Simulation summary

* half-Heusler PtYSb, (311) surface, Pt termination above Sb: r2SCAN vacuum work function 4.53 eV